Simulation summary

Compound; System; Method; Remark; Result
Si(111) capped by a monolayer of H, one on each topmost Si; etch step (*Si)SiH(OH)2 → *SiH + Si(OH)2(g) (Si(OH)2 leaving), 1.15 nm^2 surface supercell; ωB97M-V//r2SCAN+rVV10; r2SCAN+rVV10 missed its lab check on barriers; "activation barrier 2.25 eV; reverse barrier (from the adsorbed products) 0.96 eV"
amorphous SiO2 film surface with an areal OH density of 4.1/nm²; "reaction Si(nBu)(OH)3 → C4H11O3Si* + H* (by O-H scission, opening one of the surface's Si-O bonds; Si(nBu)(OH)3 = butyltrihydroxysilane), simulation cell cross-section 1.45 nm²"; r2SCAN+rVV10; "this method missed its lab check on barriers; one patch of a glass that a learned potential made; the slab has a lower form"; "activation barrier (from the adsorbed state) 0.94 eV; transition-state energy (relative to the separated reactants) -0.44 eV"
otherwise H-covered Si(001)-2×1; reaction CH3* + H* → CH4(g) (recombinative desorption) at the two atoms of one dimer (Ge-CH3 and Ge-H), 2.36 nm² cell; ωB97M-V//r2SCAN+rVV10 with a CCSD(T) cluster correction; r2SCAN+rVV10 missed its lab check on barriers; "activation barrier 2.74 eV; reverse barrier (from the adsorbed products) 1.67 eV"
hydroxylated α-Al2O3(0001) surface (15.3 bridging OH nm⁻²); "reaction O-H* + (O)2AlEt* → (O)3Al* + C2H6 (later ligand exchange; following O-H* + AlEt3 → O-AlEt2* + C2H6 and then O-H* + O-AlEt2* → (O)2AlEt* + C2H6; the grafted Al is bonded to one Al, two O and one OH of the surface), periodic surface cell, 1.37 nm²"; ωB97M-V//r2SCAN+rVV10; r2SCAN+rVV10 missed its lab check on barriers; activation barrier 2.12 eV
clean TiN(100) surface; "reaction [C6H6N]* + Mo(NMe2)4 → NMe2* + [C6H6N]Mo(NMe2)3 (Mo(NMe2)4 = tetrakis(dimethylamido)molybdenum) at a full inhibitor layer of aniline (bound by aniline → C6H6N* + ½ H2; 4.5 per nm²), simulation cell cross-section 1.78 nm²"; r2SCAN+rVV10; "not checked against measurements; from a constrained structure, not a true saddle; its electronic state is in doubt"; activation barrier (from the adsorbed state) 4.13 eV
a-HfO2 with an areal fluorine density of 6.7×10¹⁴ cm⁻²; ligand transfer F* + AlCl2(CH3) → Cl* + AlFCl(CH3), which hands Cl to a top Hf atom (originally bonded to 5 F and 1 O), 1.19 nm^2 surface supercell; ωB97M-V//r2SCAN+rVV10; "r2SCAN+rVV10 missed its lab check on barriers; a higher saddle may lie on the way; one patch of a glass that a learned potential made; the surface is metastable, as it has a lower form"; "activation barrier (from the adsorbed state) 0.51 eV; transition-state energy (relative to the separated reactants) -1.67 eV; reverse barrier (from the adsorbed products) 0.32 eV; overall barrier (largest rise from any state to a later one, desorption included) 2.16 eV"